Zn2Cd2SSe2Te [P1, No. 1] by PBEsol → bulk modulus K 57 GPa
HfZrCN [P-6m2] by PET-MAD-S 1.6 (machine-learned potential) → bulk modulus K 218 GPa
NbW2 [Cmme, No. 67] by rMS-RPBEl → electronic density of states near the Fermi level (within about 0.2 eV) 0.474 states/eV per atom
Ti2Pt2Ni2InAl [P-4m2, No. 115] by OFR2 → electronic density of states near the Fermi level (within about 0.2 eV) 0.782 states/eV per atom
Al2SSe2 [Cc, No. 9], -1% biaxial strain in the (010) plane by r2SCAN → low-frequency dielectric constant 8
CaSnO2S [P4mm, No. 99] by HSE06 → computed band gap 1.8 eV
SrCa2N2 [P-3m1, No. 164] by PBEsol (remark: without LO-TO splitting) → top zone-centre optical mode 396 cm⁻¹
PbFCl-type lanthanum fluoroselenide [P4/nmm, No. 129] by r2SCAN → mean atomic volume 21 Å³ per atom
In2GaAlSb4 [Amm2, No. 38] by r2SCAN → highest phonon frequency at q = 0 for the cell used in the calculation 303.3 cm⁻¹, mixing enthalpy with respect to Amm2 In3AlSb4 and Amm2 Ga3AlSb4 6.738 meV/atom
AgPdZn2 [P4/mmm, No. 123] by WC → electronic density of states near the Fermi level (within about 0.2 eV) 0.333 states/eV per atom
KAlSeTe [I212121], on the lattice of AgAlSeTe by SOGGA → one-third of the trace of the high-frequency dielectric tensor 5.430, polarization-averaged long-wavelength refractive index 2.330
Co2GaGe [Fm-3m, No. 225], +3% biaxial strain in the (001) plane by HSE06 → softest optical mode frequency at q = 0 (negative if unstable) 171.7 cm⁻¹
Sn2SiGe2 [R3m, No. 160] by HSE06 → formation energy per atom 0.1 eV/atom
Sn2Si5C [Cmm2, No. 35] by r2SCAN → mean atomic volume 20 Å³ per atom
MoAl [Fd-3m, No. 227] by AM05 → mean atomic volume 15 Å³ per atom
In6NP4As [R3, No. 146], +2% biaxial strain in the (0001) plane by r2SCAN → E_strained − E_unstrained 8.780 meV/atom, mean in-plane stress (negative in compression) 2.804 GPa